Calculated properties

compound & symmetry & case & theory & result \\
\hline
monoclinic CsCuCd$_{3}$Te$_{4}$ & Cm, monoclinic & - & r2SCAN+rVV10 & heat of formation -0.6 eV per atom \\
ScAlB4 & P6/mmm & wavelength: 555, thickness: 10 & DFT-PBEsol & red–green coordinate a* -3; b* component in CIE L*a*b* color space -12; CIELAB chroma C*$_{ab}$ 12; total solar absorptance of a smooth, flat surface 49 %; T$_{vis}$ (daylight, 10 nm thick film) 54 %; spectral width of the hyperbolic region 0.00 eV \\
tetragonal Ca$_{4}$Pd$_{7}$Ge$_{6}$ & I4/mmm, tetragonal & - & DFT-r2SCAN & calculated density 6.81 g/cc; E$_{compound}$ − E$_{competing}$ phases 52 meV/atom; cohesive energy E$_{c}$ 4.27 eV per atom; DOS at the Fermi level 0.51 per eV per atom \\
orthorhombic DyRhBi & Pnma, orthorhombic & - & PBEsol, at 300 K with vibrations & V(300 K) from PBEsol including phonons 21.97 Å3/atom \\